First-principles data

Crystal, Space group, System, Method, Remark, Result
"SiMe3Cl adsorbed on bare tetragonal W2N(001), of the β-Mo2N type", -, "coverage 0.68 per nm², reacted: split into SiCH3 (on W), 2 × CH3 (on W) and Cl (on W), 2 Si-C and 1 Si-Cl bonds opened", rev-vdW-DF2, "the same calculation in r2SCAN+rVV10 missed its lab check; the surface is metastable, as it has a lower form; other products may be lower", reactive adsorption energy from the gas (negative if exothermic) -3.08 eV
α-AlF3(01-12) with one extra AlF3 formula unit, -, "reaction Al* + PEt3(g) → Al(PEt3)* at the added Al atom (originally bonded to 5 F), 1.92 nm² supercell", r2SCAN+rVV10, not checked against measurements; a state may be metastable, reaction energy of the ligand's uptake -1.19 eV
inward migration of nitrogen at the Si/Ti-terminated (210) surface of TiSi, -, "axes b < c < a, the most weakly bound atom of an adsorbed layer of 10.3 N atoms/nm² (10 per cell), with the others left on the surface, from its most stable site up to 2.15 Å deep to that 2.15 to 4.3 Å deep", r2SCAN+rVV10 + harmonic transition-state theory on rescaled rev-vdW-DF2 geometries and vibrations, "not checked against measurements; the layer reconstructs the surface, and other reconstructions may be lower", log10 of the rate constant in s⁻¹ (200 °C) -9.3; log10 of the rate constant in s⁻¹ (300 °C) -5.4; log10 of the rate constant in s⁻¹ (400 °C) -2.7
anosovite-type Ta3N5, -, "Rh substituting for Ta (Rh_Ta), occupying 8f with 6 N neighbours at an average 2.09 Å", r2SCAN with HSE06 band edges, less sure for a partly filled d or f shell; a charge may not be stable, transition level above valence band (+5/+4) 0.35 eV; transition level below conduction band (+5/+4) 1.92 eV; transition level above valence band (+4/+3) 0.55 eV; transition level below conduction band (+4/+3) 1.72 eV; transition level above valence band (+3/+2) 0.68 eV; transition level below conduction band (+3/+2) 1.59 eV
"Al-substituted ZnSe (F-43m, 3.12% Al occupancy on the Zn site, 6.9×10²⁰ cm⁻³)", -, "periodically repeated neutral dopants, lattice constants fixed at the undoped r2SCAN values, no SOC", LAK on r2SCAN geometries, the same calculation in HSE06 missed its lab check; the sampled k-points may miss some valleys, rise of the absorption edge (undoped host with as many electrons in jellium) 1.192 eV; optical effective mass (undoped host with as many electrons in jellium) 0.400 m_e; unscreened plasma energy (undoped host with as many electrons in jellium) 1.54 eV
4H-SiC, P63mc, "Ga on Si's site next to interstitial O, 4H polytype, charge 0, spin 1/2, on the quasi-cubic site of Si, about Cs symmetry, nucleus: O with 1 C at 1.35 Å, 1 Si at 1.65 Å and 1 Ga at 2.01 Å, part of the defect, 1.35 Å from the atom with the most spin", r2SCAN on HSE06 geometries, in a test radical the isotropic part was over 25% off the all-electron value, isotropic ¹⁷O hyperfine coupling a -39.0 MHz; axial ¹⁷O hyperfine coupling b (A∥ = a + 2b) -16.8 MHz
organosilicate glass (SiCOH) with one methyl group to three Si (modelled as Si30C10O55H30), -, "reaction Si-CH3 + H2S → Si-SH + CH4 of one molecule with one Si-CH3 bond, at one 1.84 Å bond picked as typical, with the attacked Si bonded to 3 O and 1 C, and the leaving C to 3 H and 1 Si at angles of 107°, 113° and 114° to the bond", PBE0-D3(BJ) on r2SCAN+rVV10 geometries, "barely checked against measurements; the glass is a bond-switching model; probably about 0.2 eV too low, to judge by coupled cluster on molecules", transition-state energy (relative to the free gas and the empty glass) 2.27 eV; activation barrier (from the molecule's lowest state beside the bond) 2.72 eV
amorphous In-Ga-Zn oxide (In:Ga:Zn = 5:1:6), -, "O atom (bonded to 1 In and 2 Zn; to 2 In and 2 Zn without the defect; 1.74 Å from the defect) at an O vacancy holding two H (charge +2; as one H on metal and a hydroxyl; the missing O was bonded to 2 In and 1 Ga; nearest metals Ga at 1.8 Å, In at 2.3 Å, In at 2.4 Å, Zn at 3.4 Å and Zn at 3.7 Å)", LAK on r2SCAN geometries, such values missed their lab check; a learned potential made the glass, quadrupole coupling C_Q of ¹⁷O 3.29 MHz